Calculated properties

Formula	System	Method	Remark	Result
gaseous YMe2⁻	singlet, anion of: dimethylyttrium	ωB97X-D3(BJ)	-	Hirshfeld charge of the yttrium atom -0.11 e; Hirshfeld charge q(CH3) of each methyl ligand -0.44 e
gaseous YCl3(AsH3)⁻	doublet, anion of: (arsine)trichloroyttrium	ωB97X-D3(BJ)	-	Hirshfeld charge of the yttrium atom 0.23 e; minimum Hirshfeld atomic charge q(Cl) -0.41 e; Hirshfeld charge of the most positive chlorine atom -0.39 e; Hirshfeld charge on the arsine ligand -0.05 e; unpaired spin population on yttrium from Hirshfeld analysis 0.69; integrated spin density on each Cl atom (Hirshfeld partitioning) 0.02
gaseous Y(vinyl)Cl2⁻	doublet, anion of: dichloro(vinyl)yttrium	ωB97X-D3(BJ)	-	Hirshfeld charge of the yttrium atom 0.20 e; Hirshfeld partial charge on the CH=CH2 group -0.39 e; Hirshfeld partial charge on each chlorine atom -0.40 e; unpaired spin population on yttrium from Hirshfeld analysis 0.88; spin population on the CH=CH2 group (Hirshfeld) 0.09; integrated spin density on each Cl atom (Hirshfeld partitioning) 0.02
gaseous YCl3(C2H4)⁺	doublet, in loosely held pieces, cation of: trichloro(ethylene)yttrium	ωB97X-D3(BJ)	DFT may falsely share the charge between the ion's pieces	Hirshfeld charge of the yttrium atom 0.96 e; minimum Hirshfeld atomic charge q(Cl) -0.22 e; Hirshfeld charge of the most positive chlorine atom -0.04 e; unpaired spin population on yttrium from Hirshfeld analysis 0.02; lowest Hirshfeld spin population on a single Cl atom 0.00; max. Hirshfeld spin on any one Cl atom 0.27